Calculated properties

r²SCAN+U gives the (1-21) surface of triclinic NiMnV$_4$O$_{12}$ (space group P-1, no. 2) a γ$_{surf}$ of 0.76 J/m².

r²SCAN predicts that the (10-13) surface of hexagonal Pd$_2$HfGa (space group P6$_3$/mmc, no. 194) has a γ$_{surf}$ of 1.73 J/m².

r²SCAN predicts that the (11-1) surface of monoclinic Pb$_{16}$Zn$_4$Ti$_4$Nb$_7$SbO$_{48}$ (space group Cm, no. 8) has a γ$_{surf}$ of 0.97 J/m².

r²SCAN predicts that the (211) surface of half-Heusler LiMgSb has a γ$_{surf}$ of 0.71 J/m².

r²SCAN gives the (01-12) surface of rhombohedral Y$_{18}$Cu$_6$SnSi$_5$S$_{42}$ (space group R3, no. 146) (remark: perhaps lowered by a distortion) a γ$_{surf}$ of 0.71 J/m².

r²SCAN+rVV10 predicts that the (105) surface of La5Bi4Se (space group Immm) has a γ$_{surf}$ of 0.64 J/m².

r²SCAN predicts that the (103) surface of tetragonal YAg$_2$ (space group I4/mmm, no. 139) has a γ$_{surf}$ of 1.29 J/m².

r²SCAN predicts that the (211) surface of tetragonal Sc$_2$Ir$_5$BeB$_2$ (space group P4/mbm, no. 127) has a γ$_{surf}$ of 2.59 J/m².